Calculated properties

Q: What does r²SCAN give for lead chromium osmium oxide (Pb8Cr7OsO32) (space group P1)?
A: The volume is 14.9 Å³ per atom.

Task: estimate the r²SCAN result for lead zinc beryllium telluride (PbZn8Be23Te32) (space group P-42m).
Answer: volume 24.7 Å³ per atom